DFT results

Calculations on Ta4CrC5 [R-3m, rhombohedral] with WC yield a N(E) within ~0.2 eV of E_F of 0.325 states/eV per atom, a spin polarisation of the electronic states near the Fermi level of 10.36 % and a largest local magnetic moment (spin contribution) of 1.880 μ_B.

Calculations on CuInBi [I4mm, tetragonal] with rev-vdW-DF2 (remark: doubtful) yield a N(E) within ~0.2 eV of E_F of 0.407 states/eV per atom and an average band velocity magnitude at E_F of 8.586 10⁵ m/s.

With GGA-PBEsol, we obtain for HgGaSn2O6 [R3] (+1% biaxial strain in the (0001) plane) an average volume per atom of 12.5 Å^3/atom.

With LAK, we obtain for ordered Cd0.5Hg0.5BeSe2 [P3m1, trigonal] (remark: doubtful: it includes the strain energy of another functional's geometry) a formation enthalpy of -0.50 eV per atom.